First-principles data

crystal, symmetry, system, method, remark, result
Cd2SeTe, P4/mmm, -, LDA, -, N(E) within ~0.2 eV of EF 0.433 states/eV per atom; average Fermi velocity 4.686 10⁵ m/s
MnLa2SiO6, P4/mmm, -, GGA-PBEsol, -, N(E) within ~0.2 eV of EF 0.209 states/eV per atom; spin polarization ratio near the Fermi energy -68.04 %; largest atomic spin magnetic moment 3.020 μ_B
Cu3Se2, P-42_1m, -1% (001) biaxial strain, GGA-PBE, -, N(E) within ~0.2 eV of EF 0.844 states/eV per atom; ΔE vs. the undeformed cell 0.736 meV atom⁻¹; avg. in-plane stress (+ = tension) -0.696 GPa
GeGa2Te4, R-3m, at 1.5 GPa, LDA, -, N(E) within ~0.2 eV of EF 0.504 states/eV per atom
SnMnN2, P3m1, -, rev-vdW-DF2, -, N(E) within ~0.2 eV of EF 0.443 states/eV per atom; average Fermi velocity 3.188 10⁵ m/s; spin polarization ratio near the Fermi energy -18.14 %; largest atomic spin magnetic moment 2.193 μ_B
AgMo2KC2, P-6m2, [0001] axis strained uniaxially by +1.5%, PW91, -, N(E) within ~0.2 eV of EF 0.640 states/eV per atom; ΔE vs. the undeformed cell 1.786 meV atom⁻¹; uniaxial stress σ (positive in tension) 2.391 GPa
ZrW9, P-6m2, -, AM05, -, N(E) within ~0.2 eV of EF 1.025 states/eV per atom
In2BiF, P4/nmm, "-2.4% biaxial strain in the (001) plane, other dimensions held", PBE+D3, -, N(E) within ~0.2 eV of EF 0.263 states/eV per atom
CrZrN2, P-6m2, -, GGA-PBE, doubtful, N(E) within ~0.2 eV of EF 0.460 states/eV per atom
TiTaC2, C2/m, -, GGA-PBEsol, -, N(E) within ~0.2 eV of EF 0.288 states/eV per atom
Zn3Ge2, P4/mbm, under 16 GPa pressure, GGA-PBE, -, N(E) within ~0.2 eV of EF 0.330 states/eV per atom
Mo3TaTi2, Cmmm, "+2% (001) biaxial strain, out-of-plane dimension fixed", GGA-PBEsol, -, N(E) within ~0.2 eV of EF 1.095 states/eV per atom; ΔE vs. the undeformed cell 15.97 meV atom⁻¹; avg. in-plane stress (+ = tension) 8.222 GPa
PtAgSnSb, Pmn21, -, r²SCAN, -, N(E) within ~0.2 eV of EF 0.461 states/eV per atom
Ta2WS6, Cm, +2.25% biaxial strain in the (001) plane, PBE+D3(BJ), -, N(E) within ~0.2 eV of EF 0.550 states/eV per atom; ΔE vs. the undeformed cell 14.53 meV atom⁻¹; avg. in-plane stress (+ = tension) 5.707 GPa
NbTaSiGe, Pmm2, at 10 GPa, LAK, -, N(E) within ~0.2 eV of EF 0.304 states/eV per atom
B3 hafnium nitride, -, +1% (110) biaxial strain, PW91, -, N(E) within ~0.2 eV of EF 0.324 states/eV per atom; average Fermi velocity 7.373 10⁵ m/s
SrCu2Sb2, P4/nmm, +1% biaxial strain in the (001) plane, LDA, -, N(E) within ~0.2 eV of EF 0.320 states/eV per atom
Bi2Cs, Fd-3m, -, r²SCAN+D4, doubtful, N(E) within ~0.2 eV of EF 0.690 states/eV per atom
InSb3SeTe5, Cm, with the lattice vectors of BiSb3SeTe5, LDA, doubtful, N(E) within ~0.2 eV of EF 0.193 states/eV per atom
Pb4C3Ge, P3m1, -, rev-vdW-DF2, -, N(E) within ~0.2 eV of EF 0.293 states/eV per atom
Cu6Au, R-3m, [0001] axis strained uniaxially by -1%, RPBE, -, N(E) within ~0.2 eV of EF 0.302 states/eV per atom
TiZrN2, R-3m, -, r²SCAN, -, N(E) within ~0.2 eV of EF 0.392 states/eV per atom; average Fermi velocity 6.826 10⁵ m/s; energy relative to the P-6m2 phase -93.53 meV atom⁻¹
AlNb, Cmmm, -, revPBE, -, N(E) within ~0.2 eV of EF 0.478 states/eV per atom; average Fermi velocity 5.161 10⁵ m/s
rutile palladium dioxide, -, under 8 GPa pressure, GGA-PBEsol, -, N(E) within ~0.2 eV of EF 0.801 states/eV per atom
Bi2Cu3Ag3, Pmm2, with the lattice vectors of Ag3Cu3Sn2, LDA, -, N(E) within ~0.2 eV of EF 0.278 states/eV per atom
beta′-RuTa, -, "+3.6% strain along the [100] axis, no transverse cell relaxation", WC, -, N(E) within ~0.2 eV of EF 1.047 states/eV per atom; average Fermi velocity 4.549 10⁵ m/s; ΔE vs. the undeformed cell 22.68 meV atom⁻¹; uniaxial stress σ (positive in tension) 12.32 GPa
AuAlTe2, R3m, -, GGA-PBEsol, -, N(E) within ~0.2 eV of EF 0.205 states/eV per atom; average Fermi velocity 3.863 10⁵ m/s
AlTaN2, P-3m1, -, GGA-PBE, -, N(E) within ~0.2 eV of EF 0.218 states/eV per atom; average Fermi velocity 5.163 10⁵ m/s
Sn2SiC, R3m, -, LDA, -, N(E) within ~0.2 eV of EF 0.392 states/eV per atom; average Fermi velocity 7.564 10⁵ m/s
NiTi3Si4, Pm, "+2% (001) biaxial strain, out-of-plane dimension fixed", GGA-PBEsol, -, N(E) within ~0.2 eV of EF 0.508 states/eV per atom; ΔE vs. the undeformed cell 11.24 meV atom⁻¹; avg. in-plane stress (+ = tension) 6.484 GPa
Zr2Hf2N3, R3m, -0.8% (0001) biaxial strain, GGA-PBE, -, N(E) within ~0.2 eV of EF 0.642 states/eV per atom; ΔE vs. the undeformed cell 2.257 meV atom⁻¹; avg. in-plane stress (+ = tension) -3.461 GPa
CoI2, -, "sheet, on the lattice of FeI2", GGA-PBE, -, N(E) within ~0.2 eV of EF 2.026 states/eV per atom; spin polarization ratio near the Fermi energy -80.02 %; largest atomic spin magnetic moment 2.306 μ_B